Calculated properties

crystal & space group & case & method & remark & result \\
\hline
gaseous Zn(NMe2)2 & - & name: bis(dimethylamido)zinc & G0W0@ωB97X-D3(BJ)//ωB97X-D3(BJ) & - & binding energy of occupied level 1 (counted from the highest, with levels of like energy grouped) 7.9 eV \\
amorphous oxide with a metal composition of In:Ga:Zn = 2:1:2 & - & Zn atom (bonded to 4 O; 2.77 Å from the defect) at an O vacancy holding two H (charge +2; as one H on metal and a hydroxyl; the missing O was bonded to 2 In and 1 Zn; nearest metals In at 1.8 Å, Zn at 2.5 Å, Zn at 2.7 Å, In at 2.8 Å and Zn at 3.2 Å) & DFT-r2SCAN & such values missed their lab check; a learned potential made the glass; the structure isn't a minimum in HSE06; includes a lasting rearrangement of the glass & quadrupole coupling C_Q of ⁶⁷Zn -22.4 MHz; field-gradient asymmetry η 0.55 \\
α-aluminum(III) oxide & - & complex formed by a N atom occupying an O lattice site and a Mg atom occupying an Al lattice site, charge +1, spin 1/2, about C1 symmetry, nucleus: O with 1 N at 1.42 Å, 1 Mg at 1.95 Å and 2 Al at 1.97 to 2.15 Å, 1.42 Å from the atom with the most spin & DFT-HSE06 & - & isotropic ¹⁷O hyperfine coupling a -9.83 MHz; axial ¹⁷O hyperfine coupling b (A∥ = a + 2b) -18.9 MHz; quadrupole coupling eQVzz/h of ¹⁷O -13.5 MHz; field-gradient asymmetry η 0.48; net spin on the atom (in its Voronoi cell) 0.091 electrons; net s spin on the atom (in its PAW sphere) 0.001 electrons \\
the reaction Si2Cl6* → 2 SiCl3* on Si-terminated CoSi2(111) precovered with 5.4 CH2CHCH2 per nm² & - & 1.12 nm² cell & harmonic transition-state theory on RPBE//rev-vdW-DF2 & the surface itself rearranges; no saddle, and the path may rise further; may be too fast, as any rise to the separated fragments isn't counted & log10 of the reaction probability per collision from the gas (300 °C, if the layer doesn't block it) -29.0 \\
hydroxylated α-cristobalite SiO$_2$(101) (single silanols, 4.9 OH/nm²) & - & surface O atom (bonded to Si, and to Y of the adsorbate; accepting an H bond from O; 0.3 Å below the adsorbate-free surface's top heavy atom) beside the adsorbed product of the step O-H* + YCp3 → O-Y(C5H5)2* + CpH, adsorbate coverage of 0.61 per nm² & r2SCAN+rVV10 & the product may have lower forms & bond length O-Si 1.59 Å; bond length O-Y (to the adsorbate) 2.20 Å; hydrogen-bond length from H to its acceptor (accepted from O) 2.16 Å \\
monoclinic HfO2 & P21/c & Sn on Hf's site next to interstitial Li, charge -1, atom: Sn with 7 O at 2.07 to 2.66 Å and 1 Li at 2.65 Å, part of the defect & HSE06 ΔSCF on r2SCAN geometries & such values missed their lab check, which had only other elements & core-level Sn 3d binding-energy shift (relative to Sn on Hf's site at charge 0) -2.23 eV \\
clean (010) surface of β-Ga$_2$O$_3$ & - & surface Ga atom (bonded to 5 O; 1.7 Å below the adsorbate-free surface's top heavy atom) beside the adsorbed product of the step TiCl4 → TiCl3* + Cl*, adsorbate coverage of 0.73 per nm² & PBEsol ΔSCF on r2SCAN+rVV10 geometries & its lab check passed, but had no case like this; the surface is metastable, as it has a lower form; its calibration, in a metal, may not carry over; the product may have lower forms & core-level Ga 2p3/2 binding energy (from the vacuum level of the adsorbate-free surface, calibrated to one measured line) 1123.61 eV \\
SiH$_2$Cl$_2$* → SiH$_2$Cl* + Cl* step on Si-terminated TaSi$_2$(10-12) at a CH$_3$O precoverage of 7.9 nm⁻² & - & supercell area of 1.53 nm² & rev-vdW-DF2 & this method missed its lab check on clean surfaces' barriers; the surface itself rearranges; the layer rearranges into a lower form than its reference; an adsorbed state may be short-lived; it may split as it lands; the layer has a lower arrangement that the search missed; the saddle has no imaginary mode on a rigid slab; counts from the reactant's rearranged layer; the top may be too high, as its layer is in a higher form than the reactant's; the search may have missed a lower arrangement of the layer; may include a further rebuilding of the surface; a lower path, on which other bonds change too, may exist; the barrier may be too low, as DFT didn't follow the whole path & activation barrier from the adsorbed reactant 0.96 eV \\
B adsorbed on Al/Co-terminated CoAl(110) & - & lowest-energy site at a coverage of 1.5 B/nm² & r2SCAN+rVV10 on rescaled rev-vdW-DF2 geometries & the same calculation in rev-vdW-DF2 missed its lab check on pure metals; the slab may have a lower magnetic state & adsorption energy (B taken from gaseous BH3 minus 3/2 H2, negative if exothermic) -1.01 eV \\
H interstitial in an amorphous In-Hf mixed oxide (In:Hf = 5:1 by moles of metal) & - & mean across samples & HSE06 (relaxed in HSE06) & a learned potential made the glass; the activation energy is too high, to judge by measurements on In-Ga-Zn oxides & long-range migration barrier from the deepest site (charge +1) 1.35 eV \\
Mn diffusion along the coincidence interface of Cu(001) with TiN(001) & - & matched at 13:9 surface cells, rotated by 33.7°, TiN strained by 1.5% and 1.5% & RPBE & the same calculation in r2SCAN missed its lab check; an idealized interface & energy of the substitutional Mn above the most stable state of Mn there 0.00 eV; energy of the pair of substitutional Mn and a vacancy on Cu sites above the most stable state of Mn there 0.32 eV; energy of the Mn interstitial or interstitialcy above the most stable state of Mn there 0.32 eV \\
amorphous oxide with a metal composition of In:Ga:Zn = 2:1:3 & - & O atom (neighbours Ga at 1.85 Å (which has 4 O), Zn at 2.06 Å (3 O), In at 2.12 Å (5 O), Zn at 2.16 Å (4 O); 2.47 Å from the defect) at an O vacancy (charge 0; the missing O was bonded to 1 Ga and 2 Zn; nearest metals Ga at 1.4 Å, Zn at 1.5 Å, Zn at 2.1 Å, Zn at 3.1 Å and In at 3.5 Å), 1 eV line broadening, absolute energy scale set by the measured peak of ZnO & LAK with a full core hole on r2SCAN geometries & not checked against measurements; a learned potential made the glass & peak cross-section of the O K-edge absorption (1st of 3 peaks) 0.81 Mb; peak cross-section of the O K-edge absorption (2nd of 3 peaks) 0.87 Mb; peak cross-section of the O K-edge absorption (3rd of 3 peaks) 0.67 Mb \\
SiH$_2$I$_2$* → SiH$_2$I* + I* on tetragonal MoSi$_2$(112), Si-terminated, 1.8 C$_6$H$_6$ nm⁻² precoverage & - & supercell area of 1.65 nm² & harmonic transition-state theory on RPBE//rev-vdW-DF2 & - & log10 of the reaction probability per collision from the gas (300 °C, if the layer doesn't block it) -10.4 \\
non-crystalline WO$_3$ & - & reaction W-O + NH3 → W-NH2 + H-O of one molecule with one W-O bond, at one W–O–W linkage of 112°, 1.83 Å breaking bond selected for a low-energy final state, target W bonded to 6 O, leaving O to 2 W & r2SCAN+rVV10 & this method missed its lab check on reaction energies; a learned potential made the glass; other bonds change too; its cells are open ones, with large voids; the search is unsure in glasses with a metal; the attacked bond doesn't fully break & reaction energy (from the free gas and the empty glass, negative if favourable) -0.70 eV \\
fluorinated wurtzite ZnO(10-10), with 11.9 F per nm² & - & ligand transfer F* + BCl3 → Cl* + BFCl2, which hands Cl to a top Zn atom (originally bonded to 4 F and 1 O; already with 1 Cl in place of as many F), 1.34 nm² cell & RPBE//r2SCAN+rVV10 & r2SCAN+rVV10 missed its lab check on barriers; a barrierless path may exist; a more strongly bound state lies off this path; the saddle covers only part of the step; the surface is metastable, as it has a lower form & overall barrier (largest rise from any state to a later one, desorption included) 0.96 eV \\
H diffusion along the coincidence interface of Cu(111) with N-terminated wurtzite AlN(000-1) & - & near-coincidence 13:9 cell, rotated through 13.9°, AlN layer under -2.2% and -2.2% in-plane strain & RPBE & the same calculation in r2SCAN missed its lab check; an idealized interface; some host atoms leave their sites in the lowest form; the cell's two interfaces act on each other across the thin layer & activation energy including any defect formation (along [-101]) 1.18 eV; activation energy including any defect formation (along [1-21]) 1.18 eV; activation energy in the easiest direction minus the bulk's 0.87 eV; activation energy in the easiest direction minus the bulk's, plus the segregation energy -0.35 eV \\